r2SCAN meta-GGA run on HfN (Fm-3m), Si migration by the vacancy mechanism, on N's site, paired with a vacancy of N (remark: not checked against measurements; activation energies built on it missed their lab check) finished: migration energy for three-dimensional diffusion = 3.50 eV, highest transition-state energy among the impurity hops, referenced to the ground-state impurity–vacancy complex = 3.50 eV
PBEsol on r2SCAN geometries run on orthorhombic dimolybdenum carbide (Mo2C) (Pbcn), W diffusing by the vacancy mechanism, replacing molybdenum, paired with a molybdenum vacancy, with a < c < b (remark: not checked against measurements; activation energies built on it missed their lab check) finished: migration barrier within the (010) plane = 2.83 eV, upper bound on the migration barrier for three-dimensional diffusion = 3.11 eV, highest transition-state energy among the impurity hops, referenced to the ground-state impurity–vacancy complex = 2.83 eV
r2SCAN meta-GGA run on cubic copper (Cu) (Fm-3m), W diffusing by the vacancy mechanism, on the Cu sublattice, in a pair with one Cu vacancy (remark: not checked against measurements) finished: migration energy for three-dimensional diffusion = 1.15 eV, highest transition-state energy among the impurity hops, referenced to the ground-state impurity–vacancy complex = 1.15 eV, binding energy of the solute–vacancy pair (positive values mean binding) = 0.05 eV
r2SCAN meta-GGA run on Re (P63/mmc), Ag migration by the vacancy mechanism, on Re's site, paired with a vacancy of Re (remark: not checked against measurements) finished: migration barrier within the (001) plane = 1.81 eV, upper bound on the migration barrier for three-dimensional diffusion = 2.05 eV, highest transition-state energy among the impurity hops, referenced to the ground-state impurity–vacancy complex = 1.48 eV, binding energy of the solute–vacancy pair (positive values mean binding) = 0.23 eV
r2SCAN meta-GGA run on diffusion of the interstitial H in bulk L12 Al3Sc (remark: not checked against measurements) finished: migration energy = 0.16 eV
DFT (PBEsol) run on the Mo vacancy on Al-terminated A15 Mo3Al(210), ideal cut, lowest-energy termination (remark: the same calculation in r2SCAN missed its lab check on pure metals' adatoms; a lower path may exist; this ideal face wouldn't be stable in equilibrium) finished: activation energy for migration along [001] = 2.18 eV, energy barrier to migration at right angles to [001] = 4.69 eV
r2SCAN meta-GGA run on Zr vacancy on Si-terminated C49 ZrSi2(130), unreconstructed surface, lowest-energy termination (remark: this method missed its lab check on pure metals' adatoms; its lowest form is Si vacancy plus Zr vacancy plus Si adatom; a lower path may exist; a lower form of the defect may exist; this ideal face wouldn't be stable in equilibrium) finished: activation energy for migration along [001] = 2.62 eV, activation energy for diffusion along [001] (formation + migration), stoichiometric crystal at 300 °C = 2.96 eV, migration barrier along [001] relative to the lowest metastable state on the path = 2.53 eV
optB86b-vdW on r2SCAN geometries run on orthorhombic nickel monosilicide (NiSi) (Pnma), interstitial Ag diffusion, lattice parameters b < a < c (remark: not checked against measurements) finished: diffusion barrier along [010] = 2.18 eV, migration barrier within the (100) plane = 2.34 eV, migration energy for three-dimensional diffusion = 2.51 eV, highest saddle-point energy along the Ag diffusion path relative to bulk Ag = 4.81 eV